[LAK on r2SCAN geometries] amorphous Ga-Zn oxide (Ga:Zn = 2:1), O atom (bonded to 2 Ga and 1 Zn; 3.71 Å from the defect) at interstitial H (charge +1; as a hydroxyl; nearest metals Ga at 2.3 Å, Zn at 2.6 Å, Zn at 2.6 Å, Ga at 3.0 Å and Zn at 3.3 Å) (remark: such values missed their lab check; a learned potential made the glass): NQCC C_Q for ¹⁷O = 4.18 MHz
[HSE06 on r2SCAN geometries] amorphous In-Ga-Zn oxide (In:Ga:Zn = 1:2:1), O atom (bonded to 3 Ga and 1 Zn; 2.91 Å from the defect) at an O vacancy with one H 3.9 Å away (charge -1; as H on metal; the missing O was bonded to 1 In and 2 Ga; the metals nearest to the vacant site are In at 1.4 Å, Ga at 1.7 Å, Zn at 2.2 Å, Ga at 2.8 Å and Zn at 3.6 Å) (remark: such values missed their lab check; a learned potential made the glass; metals trap two of the electrons, and in HSE06 such forms are almost never as stable as charge +1): NQCC C_Q for ¹⁷O = 2.50 MHz
[r2SCAN] amorphous InZnO_x (In/Zn = 2/1), O atom (bonded to 2 In and 2 Zn; 3.60 Å from the defect) at an O vacancy (charge +2; the missing O was bonded to 3 In and 1 Zn; nearest metals In at 2.3 Å, In at 2.5 Å, In at 2.6 Å, In at 2.8 Å and Zn at 2.9 Å) (remark: such values missed their lab check; a learned potential made the glass; includes a lasting rearrangement of the glass): NQCC C_Q for ¹⁷O = -2.36 MHz, asymmetry parameter of the nuclear quadrupole interaction = 0.68
[r2SCAN] amorphous InGaZnO_x (In/Ga/Zn molar ratio 5/1/3), O atom (bonded to 3 In and 1 Zn; 3.35 Å from the defect) at an O vacancy (charge +2; the missing O was bonded to 2 In and 2 Zn; nearest metals In at 2.1 Å, Zn at 2.4 Å, In at 2.5 Å, Zn at 2.7 Å and Zn at 2.9 Å) (remark: such values missed their lab check; a learned potential made the glass; includes a lasting rearrangement of the glass): NQCC C_Q for ¹⁷O = -1.84 MHz, asymmetry parameter of the nuclear quadrupole interaction = 0.79
[r2SCAN] amorphous GaZnO_x (Ga/Zn = 1/1), O atom (bonded to 1 Ga and 2 Zn; 3.72 Å from the defect) at interstitial H (charge -1; as H on metal; nearest metals Ga at 1.5 Å, Zn at 2.1 Å, Ga at 2.7 Å, Zn at 2.9 Å and Ga at 3.1 Å) (remark: such values missed their lab check; a learned potential made the glass; usually not the lowest form at this charge): NQCC C_Q for ¹⁷O = 5.02 MHz, asymmetry parameter of the nuclear quadrupole interaction = 0.09
[LAK on r2SCAN geometries] amorphous InGaO_x (In/Ga = 1/5), O atom (bonded to 1 In and 3 Ga; to 1 In and 2 Ga without the defect; 3.82 Å from the defect) at an O vacancy (charge 0; the missing O was bonded to 3 Ga; nearest metals Ga at 1.9 Å, Ga at 2.2 Å, Ga at 2.4 Å, Ga at 2.6 Å and Ga at 3.9 Å) (remark: such values missed their lab check; a learned potential made the glass): NQCC C_Q for ¹⁷O = -2.01 MHz
[LAK on r2SCAN geometries] amorphous In-Ga oxide (In:Ga = 1:2), O atom (bonded to 1 In and 2 Ga at 1.82 to 2.08 Å), defect-free, quenched sample 3 (remark: such values missed their lab check; a learned potential made the glass): NQCC C_Q for ¹⁷O = 3.99 MHz
[LAK on r2SCAN geometries] amorphous InZnO_x (In/Zn = 1/3), O atom (bonded to 1 In and 2 Zn at 1.88 to 2.10 Å), no defects, quench #6 (remark: such values missed their lab check; a learned potential made the glass): NQCC C_Q for ¹⁷O = 2.74 MHz
[LAK on r2SCAN geometries] amorphous Ga-Zn oxide (Ga:Zn = 1:5), O atom (bonded to 1 Ga and 2 Zn; 2.91 Å from the defect) at an O vacancy holding one H (charge +1; as H on metal; the missing O was bonded to 1 Ga and 2 Zn; nearest metals Ga at 1.8 Å, Zn at 1.9 Å, Zn at 2.4 Å, Zn at 3.3 Å and Zn at 3.6 Å) (remark: such values missed their lab check; a learned potential made the glass): NQCC C_Q for ¹⁷O = 4.51 MHz
[LAK on r2SCAN geometries] amorphous InZnO_x (In/Zn = 1/2), O atom (bonded to 1 In and 3 Zn; 3.75 Å from the defect) at interstitial H (charge +1; as a hydroxyl; nearest metals Zn at 2.4 Å, Zn at 2.4 Å, Zn at 2.5 Å, Zn at 2.6 Å and In at 2.6 Å) (remark: such values missed their lab check; a learned potential made the glass; the sign means little, as η is near 1): NQCC C_Q for ¹⁷O = 2.55 MHz
[HSE06 on r2SCAN geometries] amorphous InGaZnO_x (In/Ga/Zn molar ratio 2/1/3), O atom (of a hydroxyl; neighbours Ga at 1.88 Å (which has 3 O), Ga at 1.96 Å (5 O); H at 0.987 Å; 0.99 Å from the defect) at interstitial H (charge -1; as a hydroxyl; nearest metals Zn at 2.4 Å, Ga at 2.5 Å, Ga at 2.5 Å, Ga at 2.6 Å and Zn at 3.3 Å) (remark: such values missed their lab check; a learned potential made the glass; metals trap two of the electrons, and in HSE06 such forms are almost never as stable as charge +1; includes a lasting rearrangement of the glass): NQCC C_Q for ¹⁷O = 7.04 MHz, asymmetry parameter of the nuclear quadrupole interaction = 0.47
[HSE06 on r2SCAN geometries] amorphous InGaZnO_x (In/Ga/Zn molar ratio 2/1/1), O atom (bonded to 1 In, 1 Ga and 1 Zn; 3.36 Å from the defect) at interstitial H (charge -1; as H on metal; nearest metals In at 1.8 Å, In at 1.9 Å, Zn at 2.7 Å, Zn at 3.0 Å and In at 3.2 Å) (remark: such values missed their lab check; a learned potential made the glass; usually not the lowest form at this charge): NQCC C_Q for ¹⁷O = 4.36 MHz
[LAK on r2SCAN geometries] amorphous GaZnO_x (Ga/Zn = 5/1), O atom (bonded to 2 Ga and 1 Zn; 2.97 Å from the defect) at an O vacancy (charge 0; the missing O was bonded to 3 Ga; nearest metals Ga at 1.6 Å, Ga at 1.7 Å, Ga at 2.3 Å, Ga at 3.2 Å and Ga at 3.3 Å) (remark: such values missed their lab check; a learned potential made the glass; includes a lasting rearrangement of the glass): NQCC C_Q for ¹⁷O = 4.80 MHz
[r2SCAN] amorphous InGaZnO_x (In/Ga/Zn molar ratio 3/1/2), O atom (bonded to 2 In and 2 Zn; 2.80 Å from the defect) at interstitial H (charge +1; as a hydroxyl; nearest metals Zn at 2.5 Å, In at 2.5 Å, In at 2.8 Å, In at 2.9 Å and Ga at 2.9 Å) (remark: such values missed their lab check; a learned potential made the glass): NQCC C_Q for ¹⁷O = 2.34 MHz, asymmetry parameter of the nuclear quadrupole interaction = 0.57
[LAK on r2SCAN geometries] amorphous InGaZnO_x (In/Ga/Zn molar ratio 1/4/1), O atom (bonded to 2 Ga and 1 Zn at 1.84 to 1.93 Å), no defects, quench #4 (remark: such values missed their lab check; a learned potential made the glass): NQCC C_Q for ¹⁷O = 4.81 MHz
[r2SCAN] amorphous Ga-Zn oxide (Ga:Zn = 1:2), O atom (neighbours Zn at 1.94 Å (which has 4 O), Ga at 1.95 Å (4 O), Zn at 1.99 Å (4 O), Zn at 2.06 Å (5 O); 3.65 Å from the defect) at interstitial H (charge -1; as H on metal; nearest metals Zn at 1.7 Å, Ga at 1.7 Å, Ga at 2.7 Å, Zn at 2.8 Å and Zn at 3.1 Å) (remark: such values missed their lab check; a learned potential made the glass; usually not the lowest form at this charge): NQCC C_Q for ¹⁷O = 2.23 MHz, asymmetry parameter of the nuclear quadrupole interaction = 0.53
[LAK on r2SCAN geometries] amorphous InGaZnO_x (In/Ga/Zn molar ratio 2/1/2), O atom (bonded to 4 In at 2.10 to 2.29 Å), no defects, quench #5 (remark: such values missed their lab check; a learned potential made the glass): NQCC C_Q for ¹⁷O = -2.58 MHz
[HSE06 on r2SCAN geometries] amorphous InGaZnO_x (In/Ga/Zn molar ratio 1/1/2), O atom (bonded to 1 In, 1 Ga and 2 Zn; 2.84 Å from the defect) at an O vacancy with one H 2.1 Å away (charge -1; as H on metal; the missing O was bonded to 2 Ga and 1 Zn; the metals nearest to the vacant site are Ga at 1.4 Å, Ga at 1.4 Å, Zn at 2.1 Å, In at 3.1 Å and Zn at 3.1 Å) (remark: such values missed their lab check; a learned potential made the glass; metals trap two of the electrons, and in HSE06 such forms are almost never as stable as charge +1): NQCC C_Q for ¹⁷O = -3.17 MHz
[r2SCAN] amorphous InGaO_x (In/Ga = 2/1), O atom (bonded to 3 In and 1 Ga; 3.64 Å from the defect) at an O vacancy holding two H (charge +2; as one H on metal and a hydroxyl; the missing O was bonded to 2 In and 2 Ga; nearest metals Ga at 1.9 Å, In at 2.2 Å, In at 2.3 Å, Ga at 3.3 Å and Ga at 3.5 Å) (remark: such values missed their lab check; a learned potential made the glass): NQCC C_Q for ¹⁷O = 1.44 MHz, asymmetry parameter of the nuclear quadrupole interaction = 0.57
[LAK on r2SCAN geometries] amorphous InGaZnO_x (In/Ga/Zn molar ratio 3/1/1), O atom (bonded to 3 In and 1 Zn; 3.91 Å from the defect) at an O vacancy holding one H (charge -1; as H on metal; the missing O was bonded to 2 In and 2 Zn; nearest metals Zn at 1.7 Å, In at 1.9 Å, Zn at 2.2 Å, In at 2.4 Å and Zn at 3.3 Å) (remark: such values missed their lab check; a learned potential made the glass; it may ionize in a larger cell; metals trap two of the electrons, and in HSE06 such forms are almost never as stable as charge +1): NQCC C_Q for ¹⁷O = -0.75 MHz
[HSE06 on r2SCAN geometries] amorphous InGaZnO_x (In/Ga/Zn molar ratio 1/3/6), O atom (bonded to 1 In, 1 Ga and 2 Zn; 2.63 Å from the defect) at interstitial H (charge +1; as a hydroxyl; nearest metals Zn at 2.3 Å, Zn at 2.4 Å, Zn at 2.5 Å, Ga at 2.8 Å and Zn at 2.8 Å) (remark: such values missed their lab check; a learned potential made the glass): NQCC C_Q for ¹⁷O = 5.12 MHz
[LAK on r2SCAN geometries] amorphous InGaO_x (In/Ga = 1/1), O atom (bonded to 1 In and 2 Ga; 3.92 Å from the defect) at an O vacancy holding one H (charge -1; as H on metal; the missing O was bonded to 1 In and 3 Ga; nearest metals In at 1.5 Å, Ga at 1.7 Å, Ga at 2.1 Å, Ga at 2.7 Å and Ga at 3.0 Å) (remark: such values missed their lab check; a learned potential made the glass; metals trap two of the electrons, and in HSE06 such forms are almost never as stable as charge +1; includes a lasting rearrangement of the glass; the sign means little, as η is near 1): NQCC C_Q for ¹⁷O = 4.06 MHz
[LAK on r2SCAN geometries] amorphous InGaZnO_x (In/Ga/Zn molar ratio 10/1/1), O atom (bonded to 4 In; 3.32 Å from the defect) at interstitial H (charge -1; as a hydroxyl; nearest metals In at 2.7 Å, In at 2.8 Å, In at 2.8 Å, In at 3.0 Å and In at 3.0 Å) (remark: such values missed their lab check; a learned potential made the glass; metals trap two of the electrons, and in HSE06 such forms are almost never as stable as charge +1; includes a lasting rearrangement of the glass): NQCC C_Q for ¹⁷O = 2.63 MHz
[HSE06 on r2SCAN geometries] amorphous InGaZnO_x (In/Ga/Zn molar ratio 4/1/1), O atom (bonded to 3 In; 3.98 Å from the defect) at interstitial H (charge -1; as H on metal; nearest metals In at 1.8 Å, In at 3.1 Å, In at 3.4 Å, In at 3.5 Å and In at 3.5 Å) (remark: such values missed their lab check; a learned potential made the glass; usually not the lowest form at this charge): NQCC C_Q for ¹⁷O = 5.43 MHz